Calculated properties

- rhombohedral KSmS2 (R-3m, rhombohedral), T = 300 K: r2SCAN+rVV10 median group velocity vg of the heat carriers in the direction of maximum thermal conductivity 1.8 km s⁻¹, median phonon lifetime (heat-carrying modes, κ_max direction) 9.4 ps
- hexagonal SrAs2O6 (P63/mcm, hexagonal), T = 600 K: r2SCAN median group velocity vg of the heat carriers in the direction of maximum thermal conductivity 2.9 km s⁻¹, median phonon lifetime (heat-carrying modes, κ_max direction) 5.4 ps
- trigonal GaGeAsS (P3m1, trigonal), T = 300 K: r2SCAN+rVV10 median heat-carrier speed in the least thermally conductive direction 1.1 km s⁻¹, median heat-carrier lifetime in the least thermally conductive direction 97 ps
- rhombohedral Sr3FeScO6 (R-3c, rhombohedral), T = 600 K: r2SCAN+U median heat-carrier speed in the least thermally conductive direction 2.6 km s⁻¹, median heat-carrier lifetime in the least thermally conductive direction 3.9 ps
- orthorhombic PbCrO(BO3) (Pnma, orthorhombic), T = 600 K: r2SCAN+U median group velocity vg of the heat carriers in the direction of maximum thermal conductivity 2.1 km s⁻¹, median phonon lifetime (heat-carrying modes, κ_max direction) 15 ps
- monoclinic titanium trichloride (C2/c, monoclinic), T = 300 K: r2SCAN+U+rVV10 median group velocity vg of the heat carriers in the direction of maximum thermal conductivity 1.9 km s⁻¹, median phonon lifetime (heat-carrying modes, κ_max direction) 6.2 ps
- AsP3 (Pm), at 300 K: r2SCAN+rVV10 median heat-carrier speed in the least thermally conductive direction 1.2 km s⁻¹, median heat-carrier lifetime in the least thermally conductive direction 6.6 ps
- monoclinic WAl4 (Cm, monoclinic), T = 300 K: r2SCAN median group velocity vg of the heat carriers in the direction of maximum thermal conductivity 2.4 km s⁻¹, median phonon lifetime (heat-carrying modes, κ_max direction) 7.6 ps
- tetragonal BaGa2Se4 (I422, tetragonal), T = 600 K: r2SCAN+rVV10 median group velocity vg of the heat carriers in the direction of maximum thermal conductivity 1.7 km s⁻¹, median phonon lifetime (heat-carrying modes, κ_max direction) 4.7 ps
- rhombohedral HfP2Se6 (R3, rhombohedral), T = 300 K: r2SCAN+rVV10 median group velocity vg of the heat carriers in the direction of maximum thermal conductivity 1.5 km s⁻¹, median phonon lifetime (heat-carrying modes, κ_max direction) 22 ps
- monoclinic CuPtTeO6 (C2/c, monoclinic), T = 300 K: r2SCAN median heat-carrier speed in the least thermally conductive direction 1.4 km s⁻¹, median heat-carrier lifetime in the least thermally conductive direction 15 ps
- orthorhombic BaGd2S4 (Pnma, orthorhombic), T = 300 K: r2SCAN+rVV10 median group velocity vg of the heat carriers in the direction of maximum thermal conductivity 1.8 km s⁻¹, median phonon lifetime (heat-carrying modes, κ_max direction) 11 ps
- rhombohedral YInTeSe (R3m, rhombohedral), T = 300 K: r2SCAN+rVV10 median group velocity vg of the heat carriers in the direction of maximum thermal conductivity 1.2 km s⁻¹, median phonon lifetime (heat-carrying modes, κ_max direction) 8.3 ps
- triclinic C22H12MnO8 (P-1, triclinic), T = 300 K: r2SCAN+rVV10 median heat-carrier speed in the least thermally conductive direction 1.4 km s⁻¹, median heat-carrier lifetime in the least thermally conductive direction 5.5 ps
- MoO2 (R3m), at 300 K: r2SCAN+U+rVV10 median heat-carrier speed in the least thermally conductive direction 1.8 km s⁻¹, median heat-carrier lifetime in the least thermally conductive direction 36 ps
- trigonal SnB2O3F2 (P31m, trigonal), T = 300 K: r2SCAN+rVV10 median heat-carrier speed in the least thermally conductive direction 2.8 km s⁻¹, median heat-carrier lifetime in the least thermally conductive direction 32 ps